First-principles data

| formula | symmetry | method | result |
|---|---|---|---|
| cesium sodium barium bromide (CsNaBaBr4) | P21/m | r2SCAN+rVV10 | field gradient Vzz (Cs) -4.51 ×10²¹ V/m²; field gradient's asymmetry (Cs) 0.09; quadrupole coupling size (Cs) 0.374 MHz; highest NQR line (Cs) 0.080 MHz; field gradient Vzz (Na) -0.68 ×10²¹ V/m²; field gradient's asymmetry (Na) 0.43 |
| Nb-Ga compound Nb5Ga13 | Cmmm | r2SCAN | interband ε2 (0.5 eV) 21; interband ε2 (0.75 eV) 19; interband ε2 (1 eV) 18; interband ε2 (1.25 eV) 15; interband ε2 (1.5 eV) 14; interband ε2 (2 eV) 22 |
| Pd-Cd compound Pd5Cd | Cmmm | r2SCAN | unscreened plasma energy of free electrons 5.01 eV; least unscreened plasma energy over polarisations 4.37 eV; plasmonic quality −ε1/ε2 at 633 nm 0.69; sunlight absorbed by an opaque piece 30 %; daylight through a 10 nm film 26 %; width of hyperbolic range 0.00 eV |
| Hf6C3O2N | C2/m | r2SCAN | electrons per atom (filled shells, N 2p) 4.1; band centre from the Fermi level (filled shells, N 2p) -5.48 eV |
| La-Pd-Ga compound La2PdGa7 | P4mm | r2SCAN | electrons per atom (filled shells, La 5d) 2.1; band centre from the Fermi level (filled shells, La 5d) -2.59 eV; electrons per atom (filled shells, La 4f) 0.2; band centre from the Fermi level (filled shells, La 4f) -1.62 eV; electrons per atom (filled shells, Pd 4d) 9.2; band centre from the Fermi level (filled shells, Pd 4d) -3.68 eV |
| K2BaUSe4 | P2/m | r2SCAN+rVV10 | magnetisation 0.090 T |
| TlHg2InBr4 | P1 | r2SCAN+rVV10 | electrons per atom (filled shells, Tl 6s) 2.0; band centre from the valence band top (filled shells, Tl 6s) -4.64 eV; electrons per atom (filled shells, Tl 6p) 1.0; electrons per atom (filled shells, Hg 5d) 10; band centre from the valence band top (filled shells, Hg 5d) -5.16 eV; electrons per atom (filled shells, In 5s) 0.9 |
| lithium silver manganese bromide (LiAgMn2Br6) | R3 | r2SCAN+U+rVV10 shifted to the HSE06 gap | onset of direct absorption at 1 per μm 4.41 eV; computed onset above band gap 0.33 eV; onset of direct absorption at 10 per μm 4.72 eV; direct absorption at 589 nm 0.00 per μm; efficiency of an ideal solar cell 0.5 μm thick by direct absorption 0.0 % |